First-principles data

When the ligand transfer F* + Si(CH3)4 → CH3* + SiF(CH3)3, which hands CH3 to a top Si atom (originally bonded to 3 O and 1 F) on am-SiO2 with 4.1 F per nm² of surface (A = 1.45 nm² per surface cell) is calculated with r²SCAN+rVV10 (remark: one patch of a glass that a learned potential made), the C-Si distance at the transition state (a bond that the reaction forms) is 1.99 Å, the Si-F distance at the transition state (a bond that the reaction forms) is 2.19 Å, the Si-C distance at the transition state (a bond that the reaction breaks) is 2.25 Å, the F-Si distance at the transition state (a bond that the reaction breaks) is 1.75 Å and the lower bound on the transition state's imaginary frequency is 183 cm-1.